First-principles data

transition-state theory on ωB97M-V//r²SCAN+rVV10 gives tetrakis(dimethylamido)hafnium adsorbed on a full inhibitor layer of CF3COOH (bound by CF3COOH + OH* → C2O2F3* + H2O; 4.2 per nm²), less one molecule per cell, on non-crystalline HfO2 with 6.7 surface OH groups per square nanometer (1.19 nm² periodic slab model) (remark: not checked against measurements; one patch of a glass that a learned potential made; with estimated vibrations) a Arrhenius activation energy of molecular desorption (250 °C) of 0.90 eV, a log10 of the rate constant of molecular desorption in s⁻¹ (150 °C) of 8.3, a log10 of the rate constant of molecular desorption in s⁻¹ (250 °C) of 10.4 and a log10 of the rate constant of molecular desorption in s⁻¹ (350 °C) of 11.8.
transition-state theory on rev-vdW-DF2//r²SCAN+rVV10 gives RuO4 adsorbed on a full inhibitor layer of acetic acid (bound by AcOH + OH* → C2H3O2* + H2O; 3.4 per nm²), less one molecule per cell, on non-crystalline SiO2 with 4.1 surface OH groups per square nanometer (1.45 nm² periodic slab model) (remark: not checked against measurements; one patch of a glass that a learned potential made; the slab has a lower form; with estimated vibrations) a Arrhenius activation energy of molecular desorption (250 °C) of 0.26 eV, a log10 of the rate constant of molecular desorption in s⁻¹ (150 °C) of 12.3 and a log10 of the rate constant of molecular desorption in s⁻¹ (250 °C) of 12.9.